Formula  Space group  System  Method  Remark  Result
beta′-TiNi2Al  -  -  r2SCAN  -  D(E) averaged from about 0.2 eV below to about 0.2 eV above E_F 0.811 states/eV per atom; mean Fermi velocity ⟨v_F⟩ 3.260 10⁵ m/s
rhombohedral AlBiFe2O6  R3  +3% uniaxial strain along [0001], other dimensions held  PET-OMat-S (machine-learned potential)  -  strain energy 6.394 meV per atom; uniaxial stress (tension positive) 5.725 GPa
orthorhombic AlGa2PAs2  Imm2  -  GFN1-xTB (tight binding)  without LO-TO splitting  maximum zone-center phonon frequency (no LO-TO splitting) 379 cm-1
orthorhombic HfZr2CN2  Imm2  +3.6% shear strain between [010] and [100]  SevenNet-0 (machine-learned potential)  -  strain energy 4.833 meV per atom; τ 3.476 GPa